Task: estimate the r2SCAN meta-GGA result for a Si dangling bond backed by two O and one Si near the SiO₂/Si(110) interface (1.4 Å into the amorphous SiO2 from interface 1, total charge 0, reaction: Si-H → bare Si + H on a nearby anion) (remark: one path at one site in one model; only H's modes are counted; the same calculation in HSE06 missed its lab check).
Answer: zero-point vibrational energy (ZPVE) correction to the forward barrier height, with H -0.081 eV, zero-point energy contribution to the forward reaction barrier for deuterium -0.057 eV, ΔZPE‡_rev (H) -0.163 eV, zero-point shift of the backward barrier, ²H -0.115 eV, ZPE correction to the reaction energy (H) 0.082 eV and ZPE correction to the reaction energy (D) 0.058 eV

Task: estimate the r2SCAN meta-GGA result for ordinary oxygen site in the vicinity of the interface of amorphous SiO₂ on amorphous InGaZnO₄ (3.3 Å into the amorphous InGaZnO4 from interface 1, total charge +1, reaction: O-H → H on another O, sought towards the channel's middle) (remark: one path at one site in one model; the products have a lower arrangement; only H's modes are counted; not checked against measurements).
Answer: zero-point vibrational energy (ZPVE) correction to the forward barrier height, with H -0.149 eV, zero-point energy contribution to the forward reaction barrier for deuterium -0.106 eV, ΔZPE‡_rev (H) -0.145 eV, zero-point shift of the backward barrier, ²H -0.102 eV, ZPE correction to the reaction energy (H) -0.005 eV and ZPE correction to the reaction energy (D) -0.003 eV